Computed values

- CO2 adsorbed on CH3-terminated Si(111), with one CH3 on each top Si atom, adsorbed without dissociation, 0.87/nm²: r2SCAN+rVV10 (remark: not checked against measurements; at best metastable, as a reacted form is lower in r2SCAN+rVV10) adsorption energy (negative if bound) -0.16 eV
- AlEt2Cl adsorbed on hydroxylated α-Al2O3(0001), with 15.3 bridging OH per nm², adsorbed without dissociation, 0.73/nm²: RPBE-D3//r2SCAN+rVV10 (remark: not checked against measurements; counts from the monomer, though the vapour can be largely dimers) adsorption energy (negative if bound) -1.85 eV
- O3 on bare C-type (bixbyite) Y2O3(111), adsorbed without dissociation, 0.52/nm²: rev-vdW-DF2//r2SCAN+rVV10 (remark: its spin isn't that in which it was relaxed; the gap nearly closes, so it's sensitive to the cell and method) adsorption energy (negative if bound) -1.59 eV
- 3-hexyne adsorbed on amorphous SiO2 with 4.1 OH per nm², adsorbed without dissociation, 0.69/nm²: RPBE-D3//r2SCAN+rVV10 (remark: the same calculation in r2SCAN+rVV10 missed its lab check; one small patch, and a learned potential made the glass; the surface is metastable, as it has a lower form) adsorption energy (negative if bound) -0.90 eV